Calculated properties

- triclinic Li$_{4}$(PO$_{4}$)F (P$\bar{1}$): r²SCAN formation energy -2.69 eV per atom
- monoclinic BaBe(BF$_{4}$)F$_{3}$ (P2$_{1}$): PBE crystal density 3.46 g/cc, decomposition energy ΔE$_{d}$ (compound minus competing phases) 29 meV/atom, cohesive energy E$_{c}$ 5.33 eV per atom
- Nb2Mn4FeB2 (Pmmn): r²SCAN calculated bandgap 0.00 eV
- tetragonal Ba$_{2}$ReO$_{4}$ (I4/mmm): r²SCAN crystal density 8.00 g/cc, decomposition energy ΔE$_{d}$ (compound minus competing phases) 36 meV/atom, cohesive energy E$_{c}$ 5.78 eV per atom